First-principles data

When trigonal CaCd2P2 (#164) (biaxially strained by -2% in the (0001) plane) is calculated with GLLB-SC, the mean electron effective mass is 0.17 m_e.

When orthorhombic CsNaCl2 (#63) is calculated with revPBE+D3(BJ), the mean electron effective mass is 0.43 m_e.

When trigonal K2PtC2 (#164) (biaxially strained by -2% in the (0001) plane) is calculated with DFT-PBE, the mean electron effective mass is 0.27 m_e.

We ran GFN1-xTB (tight binding) on trigonal AlB3N4 (#156) and found that its mean electron effective mass is 2.09 m_e.